formula & symmetry & theory & bulk modulus [GPa] \\
\hline
Sn$_2$Cu$_2$Zr & I4/mmm & GGA-PBEsol & 107 \\